Computed values

DFT-PBEsol predicts that the (11-20) surface of MgHg2STe2 [P3m1] (film thickness 6.7 Å) has an ionization energy of 5.35 eV.

DFT (LDA) predicts that the (010) surface of HfPtSi2 [Pmc21] (6.8 Å film) (remark: doubtful: it includes the strain energy of another functional's geometry) has a surface energy of 2.72 J/m2.

PET-OMat-S (machine-learned potential) predicts that YAl2InN4 [Cmmm] has a volume of 11.6 Å³/atom.

HSE06@PBE gives N substituting for O (site 1 of 3) in Ta2O5 [P2/m] (1 in 20) (remark: doubtful) a calculated widest gap near the Fermi level of 2.037 eV. Experiment gives undoped Ta2O5 (phase not stated) a band gap of 4.2 eV (300 K).

DFT-PBE gives a neutral Sb-on-P antisite (site 2 of 2) in Ga3P2Sb [P3m1] (24-atom cell) a density of states within about 0.4 eV of the Fermi level of 0.052 states/eV per atom.

DFT (LDA) gives a two-dimensional structure of SnO [Pmn2_1] (layer count 1) (remark: doubtful: it relaxed to a cell whose proportions differ from the given one's by over 8%) a cleavage energy of 0.32 J/m2.

DFT-PBE gives the (010) surface of FeB-type TiSi [Pnma] (film thickness 5.5 Å) a surface energy of 1.90 J/m2.

DFT-r2SCAN predicts that neutral antisite Al on the As sublattice (Al_As) (site 3 of 7) in Ga4Al3As7 [Cm] (42 atoms/cell) (remark: doubtful: the moment doesn't fit the electron count, so bands are partly filled on this k-mesh) has a net spin moment of the cell of 1.475 μB and a largest spin moment on one atom of 0.128 μB.

PBE+D3(BJ) gives a two-dimensional structure of Nb2O5 [P2_1/m] (2 layers thick) an electron affinity of 6.42 eV. As measured, Nb2O5 (phase not stated) has an electron affinity of 4.25 eV (from conduction band minimum versus vacuum).

PET-OMat-S+D3(BJ) (machine-learned potential) predicts that Ti2N2ClBr [R3m] has an elastic constant C44 of 2.00 GPa and a Poisson's ratio (Hill average) of 0.358.

MACE-MPA-0 (machine-learned potential) predicts that the (10-10) surface of SmTe [P6_3/mmc] (film thickness 7.6 Å) has a surface energy of 0.50 J/m2.

DFT-PBE predicts that the (010) surface of TiVSi4 [Amm2] (film thickness 3.5 Å) has a work function of 4.56 eV.